Simulation summary

Calculations on the reaction C3H9Si* + NH3 → C3H11NSi + H* at a full inhibitor layer of (dimethylamino)trimethylsilane (bound by SiMe3(NMe2) + H* → SiC3H9* + C2H7N; 2.8 per nm²) on a-SiO₂ with an OH site density of 4.1 sites/nm² (A = 1.45 nm², P = 10 Pa) with transition-state theory on r2SCAN+rVV10 (remark: this method missed its lab check on layers' densities and losses; one patch of a glass that a learned potential made; the slab has a lower form) yield an Arrhenius activation energy for reaction from the adsorbed state (250 °C) of 1.25 eV, a log10 A (s⁻¹), reaction from the adsorbed state, 250 °C of 10.5, a base-10 logarithm of the unimolecular rate constant from the adsorbed state in s⁻¹ at 250 °C of -1.5, a log10 kr (reverse reaction, kr in s⁻¹) at 250 °C of 4.1, a −kB d ln k_des/d(1/T) of the gaseous product at 250 °C of 0.74 eV and a log10(ν_des / s⁻¹) of the gaseous product at 250 °C of 18.2.
With transition-state theory on rev-vdW-DF2//r2SCAN+rVV10, we obtain for the reaction NH2* + CF3COOH → O2CCF3* + NH3 on amorphous Si3N4 with 4.3 NH2 and 4.3 NH per nm² (1.16 nm² cell, gas at 10 Pa) (remark: this method missed its lab check on sticking probabilities; its edge-sharing tetrahedra may be unusually reactive; one patch of a glass that a learned potential made; the slab has a lower form) an Arrhenius activation energy for reaction from the adsorbed state (250 °C) of 0.61 eV, a base-10 logarithm of the unimolecular rate constant from the adsorbed state in s⁻¹ at 250 °C of 6.7, a log10 kr (reverse reaction, kr in s⁻¹) at 250 °C of 2.7 and a base-10 logarithm of the reactive sticking coefficient, 250 °C of -3.2.